DFT-PBE gives Ge2Ni9Tb in I41/amd, no. 141 a V/N of 13 A^3/atom.
rev-vdW-DF2 predicts that HfSSe in P3m1, no. 156 has a V/N of 23 A^3/atom.